Calculated properties

According to GGA-PBEsol, Sn4CuCo(11-20) (R-3m) (t_film = 4.4 Å) has a surface energy per unit area of 0.8 J/m^2. According to WC, the (001) surface of GaO (P41212) (11.2 Å film) (remark: doubtful: it includes the strain energy of another functional's geometry) has a surface energy per unit area of 1.6 J/m^2. According to SevenNet-l3i5 (machine-learned potential), Ni2Co2Fe(10-11) (R-3m) (t_film = 8.5 Å) has a surface energy per unit area of 2.3 J/m^2. At the r2SCAN+SOC level, the (010) surface of MgPdGa (Pnma) (8.3 Å film) (remark: doubtful: it includes the strain energy of another functional's geometry) shows a surface energy per unit area of 1.2 J/m^2.